Simulation summary

rVV10 predicts that CuPSe (Pnma) has a density of states within about 0.4 eV of the Fermi level of 0.206 states/eV per atom.
r2SCAN+rVV10 predicts that W<sub>2</sub>RhCuAl<sub>8</sub> (P312) has a density of states within about 0.4 eV of the Fermi level of 0.477 states/eV per atom.
HSE predicts that AgNiAu3Sn (R3m) has a density of states within about 0.4 eV of the Fermi level of 0.360 states/eV per atom and a highest zone-centre vibration of the computed cell of 254.0 cm⁻¹.
rev-vdW-DF2 gives Mg<sub>4</sub>Au<sub>4</sub>GaSn<sub>3</sub> (P-43m) (at the lattice parameters of Mg<sub>4</sub>Au<sub>4</sub>Al<sub>3</sub>Ga) a density of states within about 0.4 eV of the Fermi level of 0.316 states/eV per atom.
AM05 predicts that La<sub>6</sub>Al<sub>2</sub>CO (Fm-3m) has a density of states within about 0.4 eV of the Fermi level of 0.610 states/eV per atom.
r²SCAN gives ordered Sr<sub>2.5</sub>Ca<sub>0.5</sub>Ag<sub>2</sub>Zn (C2/m) a density of states within about 0.4 eV of the Fermi level of 0.730 states/eV per atom, a highest zone-centre vibration of the computed cell of 153.7 cm⁻¹ and an energy of mixing from Ca3Ag2Zn and Sr3Ag2Zn in the Cmmm structure of 8.290 meV/atom.
HSE predicts that Ba<sub>3</sub>GaO (Pm-3m) has a density of states within about 0.4 eV of the Fermi level of 0.707 states/eV per atom and a highest zone-centre vibration of the computed cell of 280.8 cm⁻¹.
HSE predicts that Sr<sub>2</sub>MgAlIn<sub>2</sub> (Cm) has a density of states within about 0.4 eV of the Fermi level of 0.356 states/eV per atom and an energy of mixing from Sr2MgIn3 and Sr2MgAl3 in the Cm structure of -3.672 meV/atom.
HISS predicts that ZrTe<sub>3</sub> (P2<sub>1</sub>/m) has a density of states within about 0.4 eV of the Fermi level of 0.181 states/eV per atom.
LAK predicts that TiMo<sub>3</sub>Se<sub>2</sub>Te<sub>6</sub> (P3m1) has a density of states within about 0.4 eV of the Fermi level of 0.226 states/eV per atom.
r²SCAN predicts that Ga<sub>4</sub>Al<sub>2</sub>N<sub>3</sub>As<sub>3</sub> (P-4m2) has a density of states within about 0.4 eV of the Fermi level of 0.119 states/eV per atom.
rVV10 gives NbSeS (Pm) a density of states within about 0.4 eV of the Fermi level of 0.748 states/eV per atom and a highest zone-centre vibration of the computed cell of 333.5 cm⁻¹.